When CaC2-type barium peroxide is calculated with PBE+D3, the hole eff. mass (directional harmonic avg.) is 3.067 m_0. When SrFe₂P₄O₁₄ (space group P-1) (+1.5% (001) biaxial strain) is calculated with rSCAN (remark: not the ground state), the hole eff. mass (directional harmonic avg.) is 1.737 m_0 and the maximum site-projected spin moment is 4.212 μ_B. When ordered Zr₀.₅Ti₀.₅O₂ (space group Pmmm) (uniaxial strain ε = +2% along [001]) is calculated with DFT-PBE, the hole eff. mass (directional harmonic avg.) is 2.836 m_0, the E(ε) − E(0) is 4.712 meV/atom and the uniaxial stress σ (positive in tension) is 6.550 GPa. When AlB6N7 (space group Fmm2) is calculated with GFN1-xTB (tight binding), the hole eff. mass (directional harmonic avg.) is 1.857 m_0.